S_Ti substitutional defect at the (101) twin boundary in C54-type TiSi$_2$, most stable site, one solute atom per 0.80 nm², with a the shortest axis and c the longest / r²SCAN / distance from the S solute to the nearest Si atom 2.15 Å / distance from the S solute to the nearest Ti atom 2.62 Å / Bader partial charge of the S impurity atom -1.47 e / Voronoi cell volume of the S solute 15.2 Å^3